Computed values

Formula; Theory; Remark; log10(k_rev/s⁻¹) at 300 °C, per site at unit coverages
dissociation of adsorbed cyclo[C(CH2CH3)CH2CH2CH2CH2] into cyclo[C(CH2CH3)CH2CH2CH2CH]* and H* on Al/Ru-terminated RuAl(110); harmonic transition-state theory on rev-vdW-DF2; this method missed its lab check on barriers; 6.1